First-principles data

[HSE06 on r2SCAN geometries] an extra Ni atom in amorphous Si4O5N2, mean over cells' lowest sites (remark: not checked against measurements; a learned potential made the glass): charge-state transition level (+/2+) referenced to the VBM = 1.14 eV, charge-state transition level (0/+) referenced to the VBM = 2.84 eV, charge-state transition level (-/0) referenced to the VBM = 3.10 eV
[r2SCAN+rVV10] HfS2 (P-3m1), 1T, (0001)[-1100] shear, other stresses relaxed (remark: the indices depend on the axes' setting, which may be turned 180° about c from the usual one): effective elastic constant of the slowest sound wave at shear strain γ = 10.5% = 0.3 GPa
[GGA-PBEsol] a-InGaZnO4 (6.9 OH/nm²), band of the skeletal bend at C bonded to three C and N (mixed with the skeletal bend at SiH2 bonded to N and O; the 3rd highest in wavenumber of 3 such; one mode per cell) at the reacting site before the step O-H* + O-SiH2(NHtBu)* → (O)2SiH2* + tBuNH2 (earlier: SiH2(NHtBu)2 binds at O-H and loses NHtBu as tBuNH2), 1.2 nm² per periodic cell (remark: not checked against measurements; one small patch, and a learned potential made the glass; rough, from few k-points): IR intensity per cell summed over both in-plane directions = 14 km/mol
[r2SCAN+rVV10] amorphous Ta2O5, reaction Ta-O + H2S → Ta-SH + H-O of one molecule with one Ta-O bond, at one 1.94 Å bond picked for a low product, with the attacked Ta bonded to 6 O, and the leaving O to 2 Ta at an angle of 133° to the bond (remark: this method missed its lab check on reaction energies; a learned potential made the glass; other bonds change too; the search is unsure in glasses with a metal; the attacked bond doesn't fully break): net reaction energy E_rxn (reference: molecule in vacuum and empty glass matrix, negative values favorable) = -0.15 eV
[ωB97M-V//r2SCAN+rVV10] Si(100)-(2×1) slab, one OH plus one H per dimer, every OH on the same row side, etch step (*Si)2(*SiH)Si(OH) + HBr(g) → (*Si)2(*SiH)SiBr + H2O(g) (HBr replacing OH), 1.18 nm² slab cell (remark: not checked against measurements; a proton is already shared or passed in the adsorbed state; the surface is metastable, as it has a lower form): binding energy of the reactant on the surface before reaction (negative if bound) = -0.44 eV
[r²SCAN] Pca2₁ HfO2 with 6.25% Y on cation sites and 3.12% H on anion sites, fully relaxed at zero stress, one Hf30Y2O62H2 special quasirandom structure, uniform switching path that exchanges the polar and spacer layers (remark: the same calculation in r2SCAN+rVV10 missed its lab check; another path to the same state is lower; real films switch at far lower fields): intrinsic switching field from the maximum slope of the energy path, forward = 14.3 MV/cm, intrinsic coercive field for backward switching, from the steepest slope of the energy path = 11.1 MV/cm
[RPBE//r2SCAN+rVV10] clean GaAs(111)A-(2×2) surface, reaction GaCl3(g) → GaCl2* + Cl* (dissociative adsorption; GaCl2 goes to the As atom and Cl to the Ga atom) at two bonded surface atoms (bare Ga and bare As), in-plane supercell area 1.66 nm² (remark: not checked against measurements; other bonds change too): overall reaction energy, from the separated reactants to the product = -1.19 eV
[BEEF-vdW on rescaled rev-vdW-DF2 geometries] one molybdenum atom incorporated on the aluminum sublattice of RuAl at 4.2 Å below the Al/Ru-terminated (110) face (remark: the same calculation in rev-vdW-DF2 missed its lab check on pure metals): energy to replace one aluminum atom with molybdenum using the elemental solids as reservoirs = 0.66 eV